Calculated properties

We ran r2SCAN on Os dissolved in ZrB$_{2}$ in P6/mmm (rich limits set by the pure elements or spontaneous vacancies, ignoring other compounds) (remark: this method missed its lab check; may not be converged with the cell's size; this route is in doubt) and found that its equilibrium E$_{a}$ for Zr-vacancy-assisted diffusion from the ground-state site, Zr-rich is 10.09 eV and its equilibrium E$_{a}$ for Zr-vacancy-assisted diffusion from the ground-state site, B-rich is 6.33 eV.